tetragonal Ga2CaSrH2F8 (space group I4/mmm, No. 139) (under biaxial strain of +2% in the (100) plane) was studied in DFT (PBEsol) (remark: doubtful), where its strain-induced change in total energy equals 4.006 meV/atom.